cubic Laves phase yttrium dialuminide / DFT (PBE) / density of states N(E) averaged over approximately E_F ± 0.2 eV 0.588 states/eV per atom